Calculated properties

## PdSnTe4 (space group #10)
r2SCAN+rVV10 results
minimum interatomic separation between neighbouring layers: 3.27 angstrom

## clinopyroxene ZnSiO3, fluorine atom occupying an oxygen lattice site, 8f site at (0.12, 0.26, 0.13)
r2SCAN with HSE06 band edges results
unpaired electron count at charge +1: 0.00
unpaired electron count at charge 0: 1
unpaired electron count at charge -1: 0.00

## K6NbAs3O (space group #198), neutral missing niobium atom, Nb-rich conditions
r2SCAN+rVV10 results
remark: ends as As on Nb's site beside a vacancy of As
E_form: 4.35 eV

## Ir1−xAgx (x = 0.254) (space group #225), randomly mixed alloy
r2SCAN meta-GGA results
enthalpy of mixing: 284.4 meV atom⁻¹
enthalpic interaction parameter: 1.501 eV per shared site
mass density: 19.08 g/cm³
(V − V_Vegard)/V_Vegard: -0.6 %

## Cu2InAlTe4 (space group #121), (001)-oriented surface, top layer a half layer of Cu, then 2 Te, from the bulk band edges
r2SCAN+rVV10 results
IP: 4.64 eV

## Ca4TiN4 (space group P-1), Li on Ca's site, site 2i at 0.26 0.77 0.52, in the growth that favours it most
r2SCAN with HSE06 band edges results
remark: further charges may be stable
defect formation energy with EF halfway between the VBM and CBM: 1.07 eV

## Al2Ti7O15 (space group #12), (010)-oriented surface, top layer Al2Ti7O15, then Al2Ti7O15
r2SCAN meta-GGA results
Δz of surface Al (positive away from the slab center): -0.42 angstrom
Δz of surface Ti (positive away from the slab center): -0.33 angstrom

## Te2SeO7 (space group #31), manganese atom occupying a tellurium lattice site
HSE06 hybrid DFT results
(2-/3-) triple acceptor level above the valence band: 3.91 eV
(2-/3-) triple acceptor level below the conduction band: 0.64 eV

## CdZnSe2 (space group #122), zinc-on-cadmium antisite, in the growth environment that most promotes this defect
r2SCAN+rVV10 with HSE06 band edges results
defect formation energy with EF halfway between the VBM and CBM: 0.07 eV

## BaP8 (space group #2), germanium atom occupying a phosphorus lattice site, Wyckoff site 2i, x = 0.1, y = 0.73, z = 0.96
r2SCAN with HSE06 band edges results
(+/0) donor level above the valence band: 0.21 eV
(+/0) donor level below the conduction band: 1.23 eV
(0/-) acceptor level above the valence band: 0.43 eV
(0/-) acceptor level below the conduction band: 1.02 eV

## brookite TiO2, (010)-oriented surface, top layer O, then Ti
r2SCAN meta-GGA results
γ_surf: 1.15 J/m^2
experiment: TiO2 (brookite, Pbca): mean surface energy 1 J/m² (calorimetry)

## HfTiN2 (space group P4/mmm), dilute C solute on N's site
r2SCAN meta-GGA results
remark: with a chemical potential of -2.92 eV for the replaced atom
ΔH_sol (elemental solute reference): -1.51 eV

## MgSiP2 (space group #33), (110)-oriented surface, top layer MgP, then Mg, from the bulk band edges
HSE06 hybrid DFT results
IP: 5.73 eV

## Ag2CdSnSe2S2 (space group #42), missing sulfur atom
DD-RSH-CAM results
remark: further charges may be stable
(2+/0) transition level above the valence band: 0.37 eV
(2+/0) transition level below the conduction band: 0.85 eV

## Hf2Ag (space group #139), Si at infinite dilution
r2SCAN meta-GGA results
remark: it replaces Ag; with a chemical potential of -0.32 eV for the replaced atom
ΔH_sol (elemental solute reference): -0.89 eV

## TlBiTe2 (space group R-3m), Te vacancy
r2SCAN+rVV10 with HSE06 band edges results
remark: further charges may be stable
(2+/0) transition level above the valence band: 0.43 eV
(2+/0) transition level below the conduction band: 0.24 eV
(0/2-) transition level above the valence band: 0.53 eV
(0/2-) transition level below the conduction band: 0.14 eV

## ordered inverse spinel MgGa2O4 (space group #91), silicon atom occupying a gallium lattice site, on the 4b lattice site at 0.5, 0.24, 0
HSE06 hybrid DFT results
remark: further charges may be stable
(+/0) donor level above the valence band: 4.71 eV
(+/0) donor level below the conduction band: 0.04 eV

## antifluorite K2PtCl6, platinum self-interstitial
r2SCAN+rVV10 with HSE06 band edges results
remark: further charges may be stable
(4+/2+) transition level above the valence band: 0.46 eV
(4+/2+) transition level below the conduction band: 2.61 eV
(2+/+) double donor level above the valence band: 1.53 eV
(2+/+) double donor level below the conduction band: 1.53 eV
(+/0) donor level above the valence band: 1.96 eV
(+/0) donor level below the conduction band: 1.11 eV

## Y3CuGeS7 (space group #173), missing sulfur atom, 6c site (0.1, 0.58, 0.26)
DD-RSH-CAM results
remark: further charges may be stable
(2+/0) transition level above the valence band: 1.17 eV
(2+/0) transition level below the conduction band: 2.10 eV

## ZnBe2Se3 (space group #9), missing selenium atom, Wyckoff position 4a (0.14, 0.1, 0.39)
r2SCAN with HSE06 band edges results
remark: further charges may be stable
PL FWHM (300 K, electron capture, initial charge +2): 0.50 eV

## SrNi2Si2 (space group #63), (110)-oriented surface, top layer 2 Si, then SrNi2
r2SCAN meta-GGA results
work function Φ: 4.40 eV

## α-Si3N4 (space group P31c), C on N's site, site 2a at 0 0 0.29
HSE06 hybrid DFT results
(+/0) donor level above the valence band: 1.46 eV
(+/0) donor level below the conduction band: 4.68 eV
(0/-) acceptor level above the valence band: 2.56 eV
(0/-) acceptor level below the conduction band: 3.57 eV

## Bi2WO4(TeO3)2 (space group #15), antimony atom occupying a tellurium lattice site, in the growth environment that most promotes this defect
r2SCAN+rVV10 with HSE06 band edges results
defect formation energy with EF halfway between the VBM and CBM: 0.92 eV

## WMoS4 (space group #38), missing sulfur atom, Wyckoff position 4d (0, 0.12, 0.33), growth conditions most favorable for the defect
r2SCAN+rVV10 with HSE06 band edges results
ΔEf(q = 0) with the Fermi energy at the VBM: 1.76 eV
ΔEf(q = -1) with the Fermi energy at the VBM: 2.68 eV
ΔEf(q = -2) with the Fermi energy at the VBM: 4.38 eV
ΔEf(q = -3) with the Fermi energy at the VBM: 6.67 eV